Computed values

According to DFT (r2SCAN), MgTaInC in P-6m2 has a ρ of 8.397 g cm⁻³, a mean nearest-neighbour (NN) spacing of 2.410 Å, a unit-cell edge length a of 3.225 Å, a lattice parameter c of 14.58 Å and a mean Ta-site bond distance (CN = 3) of 2.132 Å.

According to rev-vdW-DF2, Ga2B2N3P in P-6m2 has a ρ of 3.337 g cm⁻³, a mean nearest-neighbour (NN) spacing of 1.870 Å, a unit-cell edge length a of 3.240 Å, a lattice parameter c of 12.81 Å and a mean Ga-site bond distance (CN = 3) of 1.870 Å.

At the DFT (PBEsol) level, SnTa4C3Ge2 in P3m1 shows a ρ of 10.10 g cm⁻³, a mean nearest-neighbour (NN) spacing of 2.170 Å, a unit-cell edge length a of 3.318 Å, a lattice parameter c of 17.66 Å and an average distance from the Ta site to its first coordination shell of 2.030 Å.

As measured, unstrained Ti0.5Hf0.5O2 (Pbcn) has a density of 7.21 g/cm³. At the DFT (PBEsol) level, ordered Ti0.5Hf0.5O2 in F-43m (biaxial ε_∥ = +0.5%, (001) plane) shows a ρ of 3.002 g cm⁻³, a mean nearest-neighbour (NN) spacing of 1.826 Å, a minimum distance from Hf to its nearest neighbors of 1.931 Å, a largest Hf–ligand distance in the first coordination shell of 1.931 Å and an ε_⊥ (normal to the (001) plane) of -0.793 %.